Simulation summary

r2SCAN meta-GGA predicts that the (010) surface of ZrMoN2 (Pnma) (6.1 Å film) has a surface formation energy of 2.39 J m-2.